DFT results

monoclinic Pb$_{2}$ZrSnO$_{6}$ (Pm, No. 6) by SevenNet-l3i5 (machine-learned potential) → lowest optical phonon at the zone centre (negative if imaginary) -52.97 cm⁻¹
Ba2BiTaO6 (Pmm2) by PBEsol (remark: doubtful) → hole mass (harmonic mean over directions) 1.102 m_e
trigonal HfTaSnS$_{6}$ (P3m1, No. 156) by rev-vdW-DF2 → formation energy -1.11 eV per atom
cubic KBaHgBi (F-43m, No. 216) by r²SCAN → hole mass (harmonic mean over directions) 0.413 m_e
tetragonal BaF$_{2}$ (P4/nmm, No. 129), -1.5% [110] uniaxial strain by HSE06 → mean transverse strain 0.526 %
SiC (P3m1), -1% uniaxial strain along [1-100] by HSE06 → onset of strong absorption (10 per μm) 5.710 eV, reflectance at 589 nm 18.38 %, refractive index at 589 nm 2.501, extinction coefficient at 589 nm 0.000, refractive index at 193 nm 3.601, extinction coefficient at 193 nm 0.519 [experiment: unstrained SiC (wurtzite, P63mc): refractive index 2.648 (at 589.5 nm)]
C2H8N6NiS2 (P21/c), at 4 GPa by LDA (remark: doubtful) → mean electron effective mass 2.30 electron masses
monoclinic La$_{4}$MoSbSe$_{2}$ (P2/m, No. 10) by AM05 (remark: doubtful: it includes the strain energy of another functional's geometry) → formation energy -0.90 eV per atom
Cs2AuBi (Cmcm) by GAM → computed smallest direct gap 0.620 eV
tetragonal CrPt$_{6}$Au (P4/mmm, No. 123), spin-polarized, FM by r²SCAN → lattice constant a 3.932 Å, lattice constant c 7.926 Å, density 19.24 g/cm³, mean distance to the nearest neighbour 2.740 Å
hexagonal Ti$_{3}$Ru$_{3}$GeSi$_{2}$ (P-62m, No. 189) by HSE06 (remark: doubtful: it includes the strain energy of another functional's geometry) → formation energy -0.88 eV per atom
monoclinic Na$_{2}$Cu$_{2}$CrTe$_{4}$ (C2/m, No. 12) by PET-OMat-S (machine-learned potential) → shear modulus (Hill average) 10.12 GPa, Young's modulus (Hill average) 27.43 GPa, Poisson's ratio (Hill average) 0.356, longitudinal speed of sound in a polycrystal 2.858 km/s, transverse speed of sound in a polycrystal 1.352 km/s, elastic Debye temperature 155.9 K